Simulation summary

[r²SCAN+D3(BJ)] CClN (space group I4mm), at a pressure of 1.5 GPa: hole effective mass (harmonic mean over directions) = 1.335 m_0, single-crystal elastic constant C11 = 14.12 GPa, single-crystal elastic constant C12 = 19.49 GPa, single-crystal elastic constant C13 = 4.55 GPa, single-crystal elastic constant C33 = 85.20 GPa
[MACE-MPA-0 (machine-learned potential)] Y4PdCu2Zn (space group R-3m): single-crystal elastic constant C44 = 32.21 GPa, ν_VRH = 0.292, longitudinal wave velocity of the polycrystalline aggregate = 4.274 km/s, polycrystalline shear wave velocity = 2.318 km/s, θD^el = 275.2 K